First-principles data

r2SCAN meta-GGA run on CoAl (cobalt monoaluminide) in Pm3̄m, no. 221, P bound to the Co vacancy (remark: not checked against measurements; run without spin, though r2SCAN would give the crystal moments; the small cell strains the interstitial, raising its energy) finished: log10 of the vacancy concentration per host atom required to trap 50% of the P at 100 °C = -62.7, log10 of the vacancy concentration per host atom required to trap 50% of the P at 400 °C = -34.7, log10 of the vacancy concentration per host atom required to trap 50% of the P at 800 °C = -21.6
RPBE on rescaled r2SCAN geometries run on AlTi₂C in P6₃/mmc, no. 194, P bound to the C vacancy (remark: not checked against measurements) finished: log10 of the vacancy concentration per host atom required to trap 50% of the P at 100 °C = -22.3, log10 of the vacancy concentration per host atom required to trap 50% of the P at 400 °C = -12.3, log10 of the vacancy concentration per host atom required to trap 50% of the P at 800 °C = -7.6
RPBE on rescaled r2SCAN geometries run on RhSi in Pnma, P trapped at a vacancy of Rh (remark: not checked against measurements; the lowest interstitial has a host atom off its site, which may take a high barrier to reach; in the undisturbed crystal it would dissolve less, bind to vacancies more strongly and perhaps move faster) finished: log10 of the vacancy concentration per host atom required to trap 50% of the P at 100 °C = -31.8, log10 of the vacancy concentration per host atom required to trap 50% of the P at 400 °C = -17.6, log10 of the vacancy concentration per host atom required to trap 50% of the P at 800 °C = -11.1
RPBE on rescaled r2SCAN geometries run on Ni2Al3 in P-3m1, P trapped at a vacancy of Ni (remark: not checked against measurements) finished: log10 of the vacancy concentration per host atom required to trap 50% of the P at 100 °C = -13.0, log10 of the vacancy concentration per host atom required to trap 50% of the P at 400 °C = -7.4, log10 of the vacancy concentration per host atom required to trap 50% of the P at 800 °C = -4.7
PBEsol on rescaled r2SCAN geometries run on PtAl2 in Fm-3m, P trapped at a vacancy of Al (remark: not checked against measurements; the lowest interstitial has a host atom off its site, which may take a high barrier to reach; in the undisturbed crystal it would dissolve less, bind to vacancies much more strongly and perhaps move faster) finished: log10 of the vacancy concentration per host atom required to trap 50% of the P at 100 °C = -21.3, log10 of the vacancy concentration per host atom required to trap 50% of the P at 400 °C = -11.7, log10 of the vacancy concentration per host atom required to trap 50% of the P at 800 °C = -7.2